When rhombohedral SrTi₂SnO₆ (space group R32) is calculated with r2SCAN meta-GGA, the enthalpy of formation is -2.91 eV atom⁻¹.
We ran r2SCAN+U on rhombohedral MgNi₄O₈ (space group R-3m) and found that its compression modulus is 118 GPa.
When orthorhombic BaMgHgSb₂ (space group Pnma) (temperature: 600, bands: hse06, carriers: holes, doping: 19) is calculated with r2SCAN's bands fitted to HSE06's (with spin-orbit coupling), the HSE06+SOC band gap of the bands used is 0.39 eV.
When monoclinic BaTeF₆ (space group P2₁) is calculated with HSE06 hybrid DFT, the calculated energy gap is 6.15 eV.
We ran r2SCAN meta-GGA on cubic Sc₈O₇ (space group Fm-3m) (spin-orbit: if heavy) and found that its Allen-Dynes logarithmic average frequency ω_ln (r2SCAN, any SOC correction included) is 25.0 meV, its clean-limit λ_L (r2SCAN, SOC-corrected where applicable) is 83 nm, its intrinsic coherence length ξ_0 is 4 nm, its relative spread of the superconducting gap over the Fermi surface (r2SCAN, with any SOC correction) is 20 % and its electron–phonon coupling constant times mean square phonon energy (r2SCAN, including any spin–orbit correction) is 1311 meV².
When tetragonal Sc₁₇Ti₁₈N₃₆ (space group I-4m2) (wavelength: 633, thickness: 10) is calculated with PBEsol, from the optical spectrum, the plasma frequency of the conduction electrons is 3.68 eV.
We ran r2SCAN meta-GGA on Ta9W (space group R-3m) and found that its compression modulus is 212 GPa.
We ran r2SCAN+rVV10 on tetragonal PbHgTi₂O₆ (space group P4₂/nmc) and found that its calculated energy gap is 1.27 eV.
When trigonal Co₈Pt (space group P-31m) is calculated with r2SCAN meta-GGA, the magnetization M is 1.71 μ_B/atom.
We ran an independent-particle absorption spectrum (r2SCAN+U+rVV10) on infinite-layer CaCuO₂ and found that its photovoltaic efficiency limit for an absorber thickness of 30 nm is 7.5 %.
When Cu3Ti2Ta2O12 (space group Pn-3) is calculated with r2SCAN+U, the enthalpy of formation is -2.47 eV atom⁻¹.
We ran r2SCAN meta-GGA on tetragonal Re₄Si₇ (space group P-4c2) and found that its V/N is 13.7 Å3/atom.
When monoclinic Tb₂Fe₁₇C (space group C2/m) is calculated with r2SCAN+DMFT at 600 K with a fixed double counting, paramagnetic, with an assumed rate for phonons, the DMFT resistivity at 600 K is 100 micro-ohm cm.
We ran DFT (PBEsol) on the (001) facet of orthorhombic VW (space group Cmmm) and found that its E_surf is 3.22 J/m².
We ran r2SCAN+rVV10 on Ir2GaGe (space group Pmn21) and found that its elastic shear modulus is 55 GPa and its E is 149 GPa.
When the (110) facet of tetragonal YZr₂N₃ (space group I4/mmm) is calculated with r2SCAN meta-GGA, the E_surf is 1.34 J/m².